Simulation summary

ωB97X-D3(BJ) run on gaseous Ir(C2H4)⁻, singlet, anion of: (ethylene)iridium (remark: a ground state's spin is unsure) finished: ZPE = 1.417 eV, lowest vibrational frequency in the harmonic approximation = 510 cm-1, maximum harmonic wavenumber ν̃_max = 3093 cm-1
transition-state theory on r2SCAN+rVV10 run on amorphous SiO2 with 4.1 OH per nm², carrying the product of O-H* + Ru(dmpd)2 → O-Ru(dmpd)* + Hdmpd, H2 adsorbed, 1.45 nm² cell (remark: not checked against measurements; one patch of a glass that a learned potential made; the precursor's own reaction is doubtful; the slab has a lower form) finished: Arrhenius E_a for molecular desorption at 250 °C = 0.50 eV, log10 of the pre-exponential for desorption of the adsorbed molecule without reaction, in s⁻¹, at 250 °C = 15.5, log10 of the first-order rate constant for molecular desorption in s⁻¹ at 150 °C = 9.6, log10 of the first-order rate constant for molecular desorption in s⁻¹ at 250 °C = 10.7, log10 of the first-order rate constant for molecular desorption in s⁻¹ at 350 °C = 11.5, log10 of the first-order rate constant for molecular desorption in s⁻¹ at 450 °C = 12.0
r2SCAN+rVV10 run on Si(100)-(2×1), with one H on each dimer atom, etch step (*Si)2(*SiH)SiF + HF(g) + H2O(g) → (*Si)2SiF2 + *SiH2 + H2O(g) (HF breaking the Si-Si dimer bond, with H2O as the proton's relay), 1.18 nm² cell finished: ZPVE correction to the activation barrier from the adsorbed state = -0.05 eV, zero-point contribution to the energy of the transition state above the separated reactants = 0.12 eV, ZPE correction to the coadsorption energy of the two reactant molecules before reaction = 0.16 eV, ZPE correction to the reaction energy (separated reactants → separated products) = 0.03 eV
ωB97M-V//ωB97X-D3(BJ) run on electron-induced heterolytic cleavage ClF₃ → ClF₂⁺ + F⁻ in the gas phase (remark: not checked against measurements) finished: thermochemical threshold E_th(0 K) = 9.37 eV
r2SCAN ΔSCF on r2SCAN+rVV10 geometries run on clean (110) surface of RuAl, B atom (in B2H4; bonded to 2 H and B, and to 2 Ru of the surface) of reacted B2H6 (split into B2H4 (on Ru) and 2 × H (on Ru)), coverage 1.00 per nm² (remark: its lab check passed, but had no case like this; other products may be lower) finished: Fermi-referenced B 1s XPS binding energy calibrated to a single measured peak = 189.34 eV
r2SCAN ΔSCF on r2SCAN+rVV10 geometries run on am-HfO₂ with a surface OH concentration of 6.7 per nm², Zr atom (bonded to 4 Cl, and to 2 O of the surface) of intact adsorbed ZrCl4, coverage 0.84 per nm² (remark: not checked against measurements; one small patch, and a learned potential made the glass; a bond of the surface opens; less sure for a transition metal in a compound) finished: shift in Zr 3d5/2 core ionisation energy relative to zirconium attached to 4 Cl in ZrCl₄ gas = -2.59 eV, initial-state contribution to the Zr 3d5/2 core-level shift relative to Zr bonded to 4 Cl in gas-phase ZrCl₄ = -1.46 eV, final-state relaxation contribution to the Zr 3d5/2 chemical shift from zirconium bonded to 4 chlorine atoms in the free ZrCl₄ molecule = -1.13 eV
optB88-vdW//rev-vdW-DF2 run on surface step CH₃C* + O* → CH₂C* + OH* on the (111) face of iridium (remark: not checked against measurements) finished: reaction energy with each species adsorbed separately = 0.51 eV
PBE0-D3(BJ)//ωB97X-D3(BJ) run on gas-phase ion-pair formation e⁻ + HfCp(NMe2)2 → HfCp(NMe2)⁺ (rearranged) + NMe2⁻ + e⁻ (remark: not checked against measurements) finished: thermochemical threshold E_th(0 K) = 8.84 eV